At the DFT (r2SCAN) level, Ca3Ti2O7 (Cmc21) shows a total magnetic moment per atom of 0.00 μ_B/atom.
At the hybrid DFT (HSE06) level, LiScMo2O8 (P-3m1) shows a calculated minimum vertical gap between the valence and conduction bands of 5.22 eV.
According to r²SCAN+rVV10, YSBr (Pmmn) has an average volume per atom of 29.1 Å^3/atom.
At the r²SCAN+rVV10 level, KNaTl2Cl6 (R3) (remark: without LO-TO splitting) shows a highest phonon wavenumber at q = 0 (without LO–TO splitting) of 275 1/cm.
At the DFT (r2SCAN) level, SrMgZn4P4 (C2/m) shows a high-frequency dielectric constant of 10.35, a lowest zone-center optical phonon frequency of 61 1/cm, a highest zone-centre phonon wavenumber with the longitudinal-optical (LO) correction of 355 1/cm and an average frequency of the IR-active modes of 84 1/cm.
According to DFT (r2SCAN), Ba5Cd2Ga3Pb (P-6m2) has a ρ of 5.95 g/cm^3, an energy of cohesion of 2.68 eV atom⁻¹ and a density of states at the Fermi energy of 0.207 per eV per atom.
According to hybrid DFT (HSE06), ZnSiAsP (I212121) has a calculated Eg of 1.79 eV.
At the the learned potential PET-MAD, at its own relaxed structure and not DFT's level, NaZnSbF (P4/nmm) shows a MLIP-relaxed volume of 22.03 Å^3/atom, a formation energy ΔEf with structures relaxed and evaluated by a machine-learned interatomic potential of -1.263 eV atom⁻¹ and a ML-potential decomposition energy (negative if stable, all structures relaxed with the same potential) of 260 meV/atom.